## a single C adatom on Ag(110)
r²SCAN+rVV10 results
adatom–Ag bond length (shortest) at the lowest-barrier diffusion transition state: 2.12 Å
zTS − z_top(clean) for the lowest-barrier hop: 0.42 Å
q_Bader(TS), lowest-barrier hop: -0.63 e
absolute Hirshfeld spin moment of the adatom at the saddle point of the easiest hop: 0.00 μ_B

## anatase TiO2 (I41/amd) with H on 0.781% of the O sites (4.6×10²⁰ cm⁻³), periodic array of neutral dopants, at the undoped r2SCAN lattice, no spin-orbit coupling
r2SCAN meta-GGA results
remark: not checked against measurements
rigid-band Fermi level above the CBM of the pristine host at the same electron density: 0.213 eV
DOS at the Fermi level in the rigid-band approximation (undoped host, same electron density): 3.6e+21 per eV per cm³

## monoclinic hafnium dioxide in No. 14, Ta substituting for Hf paired with a N interstitial defect, charge +1, spin 1/2, about C1 symmetry, nucleus: Hf with 6 O at 2.03 to 2.24 Å and 1 N at 2.20 Å, 2.2 Å from the atom with the most spin
PBEsol on HSE06 geometries results
remark: this charge is never the stable one
spin density integrated over the atom's Voronoi cell: 0.004 electrons

## 4H-silicon carbide, As substituting for Si paired with Mg substituting for Si, 4H polytype, charge 0, spin 1/2, on the quasi-cubic site of Si and the quasi-cubic site of Si, about C1 symmetry, nucleus: C with 3 Si at 1.85 to 1.87 Å and 1 Mg at 2.17 Å, with the most spin
r²SCAN on HSE06 geometries results
remark: in a test radical the isotropic part was over 25% off the all-electron value
A_iso(¹³C): 80.5 MHz
anisotropic ¹³C HFC A_aniso (A∥ = A_iso + 2A_aniso): 50.5 MHz

## SiO₂ on strained Si₀.₅Ge₀.₅(001) lattice-matched in plane to Si, Si atom (bonded to 1 H at 1.48 Å, 2 O at 1.62 to 1.64 Å and 1 Si at 2.30 Å; bonded to the added H; at the interface) at interstitial H (charge -1; 1.0 Å into the amorphous SiO2 from the interface) in a stack
HSE06 ΔSCF results
remark: atoms' shifts narrowly missed their lab check; one small model of the interface; the alloy is an ordered stand-in; includes a wider rearrangement of the stack; atoms move off their sites; the frozen core made Si's shifts 12% too large in test molecules
Si 2p core-level shift (CLS) from the mean binding energy inside the Si₀.₅Ge₀.₅ in the absence of the defect: 1.38 eV

## gaseous RuO(SiF3)F3
ωB97X-D3(BJ) results
remark: a species has a lower, rearranged form
molecular dipole moment: 2.59 D

## TaN (tantalum mononitride) in No. 187, free-standing 1.3 nm thick (0001) film, 9-atomic-layer slab, Ta termination on both surfaces, ordered Cl overlayer adsorbed on the upper one at a coverage of 6.7 atoms/nm², 300 K, current ∥ [1-100]
PBEsol on rescaled r²SCAN geometries results
remark: not checked against measurements; a slightly lower magnetic state may exist; the adsorbed atoms are so close that they probably repel and overlap
ballistic-limit G/W: 4.77 G₀/nm
conductance per unit cross-section in the ballistic limit: 0.286 ×10¹⁵ S/m²
ratio of ballistic conductance per cross-sectional area to that of the bulk: 6.17
ratio of electrical conductivity to that of the bulk for a common constant relaxation time: 5.32

## C interstitial near the interface of SiO₂ on the (0001) and (000-1) faces of 4H-SiC, model 3, C-face (000-1) 4H-SiC/a-SiO₂, 0.6 Å into the SiO₂ from interface 2, nearest neighbours 1 C + 1 O at charge +2, 1 C + 1 H + 1 O + 1 Si at charge -2
HSE06 hybrid DFT results
remark: one site in one model; includes a wider rearrangement of the stack; this method missed its lab check; includes rebonding
configuration-coordinate difference ΔQ between the +2 and 0 charge states: 6.6 amu^½ Å